First-principles data

Compound & Symmetry & Method & ΔE_f [eV atom⁻¹] \\
\hline
orthorhombic Ta6W5Co & Immm, orthorhombic & r2SCAN+rVV10 & -0.1 \\